First-principles data

Crystal & Symmetry & System & Method & Remark & Result \\
\hline
reaction Si2H6* + Cl* → SiH3SiH2* + HCl* on Si-terminated PtSi(011) (axes b < a < c) precovered with 6.3 Cl per nm² & - & 1.58 nm² surface supercell & r2SCAN+rVV10//rev-vdW-DF2 & the same calculation in rev-vdW-DF2 missed its lab check on clean surfaces' barriers; the barrier may be too high, as the path starts above the reactants' lowest state; the surface itself rearranges; the layer rearranges into a higher form than its reference, and a lower one may exist; the clean surface's value is doubtful & transition-state destabilization relative to the clean surface, both energies referenced to the gas (positive = less stable) 2.63 eV \\
HfZrO$_4$ (HZO) & #7 & Si on the Hf site adjacent to F on the O site, polar orthorhombic phase, Hf and Zr in alternate (001) planes, charge 0, spin 1/2, on the O site with 2 Hf and 1 Zr at a mean 2.11 Å, about C1 symmetry, nucleus: Zr with 7 O at 2.10 to 2.29 Å, 3.3 Å from the atom with the most spin & DFT-HSE06 & this charge is never the stable one; the isotropic part is numerically unsure by about 3 MHz; the isotropic part lacks core polarization & isotropic ⁹¹Zr HFCC -6.41 MHz \\
MoCl$_3$F$_3$ + HCl → MoCl$_4$F$_2$ + HF (gas-phase protonolysis) & - & - & ωB97X-D3(BJ) & - & ΔS of reaction at 1 bar and 298 K -13.7 J/(mol K); ZPE contribution to the enthalpy of reaction 3.6 kJ/mol \\
hydrogen-terminated Si$_{0.5}$Ge$_{0.5}$(100) (2×1 reconstruction, one hydrogen atom at each end of every dimer) & - & band of the symmetric Hf-N stretch of N bonded to two C and Hf (mixed with the rock of CH3 bonded to N; symmetric N-C stretch of CH3 bonded to N; one mode per cell) at the reacting site after the step Si-H* + Hf(NMe2)4 → Si-Hf(NMe2)3* + HNMe2, 1.2 nm² supercell & r2SCAN+rVV10 & one random arrangement of the alloy; the product may have lower forms & average bond length for the stretching mode 2.010 angstrom; Cartesian spring constant between the bonded atoms along the internuclear axis 20.0 eV/Å²; proportion of the band due to the named motion 47 % \\
low-cristobalite SiO$_2$(101) (single-silanol coverage: 4.9 nm⁻²) & - & band of the skeletal bend at CH bonded to two C and Hf (mixed with the bend of CH bonded to two C and Hf; the higher in wavenumber of 2 such; 3 modes per cell) at the reacting site after the step O-Hf(C5H5)2Cl* + H2O → O-Hf(C5H5)2(OH)* + HCl (earlier: HfCp2Cl2 binds at O-H and loses Cl as HCl), 1.6 nm² supercell & r2SCAN+rVV10 & the product may have lower forms & proportion of the band due to the named motion 52 % \\
clean m-HfO$_2$(001) & - & Si atom (bonded to 3 Cl and Si, and to 2 O of the surface) of intact adsorbed Si2Cl6, adsorbate coverage of 0.95 per nm² & HSE06 ΔSCF on r2SCAN+rVV10 geometries & its lab check passed, but had no case like this; the surface is metastable, as it has a lower form; at best metastable, as a reacted form is lower & E$_B$(Si 2p3/2) (adsorbate-free surface E$_{vac}$ = 0, calibrated to one experimental line) 107.85 eV \\
Ir(C2H4)2Cp adsorbed on Ir(111) precovered with 5.0 O per nm² & - & 1.61 nm² surface supercell & rev-vdW-DF2 & - & Bader charge on the adsorbate (net) 0.42 e; work function change upon adsorption, ΔΦ -1.38 eV; maximum harmonic vibrational wavenumber of the adsorbate 3153 cm-1 \\
hexagonal NbN (niobium nitride) & #187 & vacancy-mediated migration of Au, at a N lattice site with a paired N vacancy, rich limits bounded by the pure elements or by spontaneously forming vacancies, no competing compounds included & DFT-r2SCAN & this method missed its lab check; diffusion in real samples may be far faster & E$_a$ for diffusion, equilibrium c$_v$, Nb-rich 4.67 eV; E$_a$ for diffusion, equilibrium c$_v$, N-rich 7.33 eV \\